DFT results

compound & space group & case & theory & maximum host-atom displacement [Å] \\
\hline
MgSc$_7$ & P$\bar{6}$m2 & neutral interstitial H, 24-atom cell & r²SCAN & 0.022 \\
zinc silicon nitride & R3m & neutral interstitial Cu, 28-atom cell & GGA-PBE & 0.225 \\
Ga$_3$AlGeO$_8$ & Cm & neutral vacancy on the O sublattice (site 5 of 8), 26-atom cell & GGA-PBEsol & 0.202 \\
GeSi$_7$ & Amm2 & neutral interstitial H, 32-atom cell & GGA-PBEsol & 0.454 \\
TiMoS$_2$Se$_2$ & P3m1 & neutral Mo interstitial, 24-atom cell & r2SCAN+rVV10 & 2.979 \\
AuInO2 & R-3m & neutral Au interstitial, 28-atom cell & r²SCAN & 1.226 \\
2H-molybdenum diselenide & - & neutral interstitial Li, 24-atom cell & PBE+D3(BJ) & 0.985 \\
silica & I$\bar{4}$ & neutral O interstitial, 36-atom cell & GGA-PBE & 1.074 \\
marcasite-type osmium diphosphide & - & neutral interstitial H, 24-atom cell & GGA-PBE & 0.116 \\
lithium cobalt phosphate & I$\bar{4}$ & neutral interstitial H, 35-atom cell & GGA-PBEsol & 0.271 \\
3C-SiC & F-43m & neutral Li interstitial, 54-atom cell & GGA-PBE & 0.080 \\
Ga$_4$P$_3$N & P$\bar{4}$3m & neutral interstitial F, 32-atom cell & GGA-PBE & 0.113 \\
CdHgTe2 & P1 & neutral Cu interstitial, 24-atom cell & GGA-PBE & 0.608 \\
CdZn3O4 & Amm2 & neutral O interstitial, 32-atom cell & GGA-PBEsol & 0.568 \\
Cu2ScGaO4 & P-3m1 & neutral H interstitial, 32-atom cell & GGA-PBE & 0.082 \\
In$_3$Ga$_2$PAs$_4$ & Cm & neutral In interstitial, 30-atom cell & GGA-PBEsol & 2.686 \\
A-type Y2O3 & P-3m1 & neutral O interstitial, 30-atom cell & GGA-PBEsol & 0.704 \\
Te$_{11}$Se & P1 & neutral interstitial O, 36-atom cell & GGA-PBEsol & 0.426 \\
Cd$_6$S$_5$Se & P3m1 & neutral interstitial Li, 36-atom cell & GGA-PBEsol & 0.223 \\
NbP & I41md & neutral Nb interstitial, 36-atom cell & r²SCAN & 0.474 \\
Sn$_3$S$_2$Se & P$\bar{3}$m1 & neutral Se interstitial, 24-atom cell & GGA-PBEsol & 0.601 \\
PbCl2 & Fm-3m & neutral Cu interstitial, 24-atom cell & r²SCAN & 1.317 \\
rutile germania & P4$_2$/mnm & neutral interstitial H, 24-atom cell & GGA-PBEsol & 0.260 \\
Ti$_5$Se$_4$ & I4/m & neutral Se interstitial, 27-atom cell & r²SCAN & 1.552 \\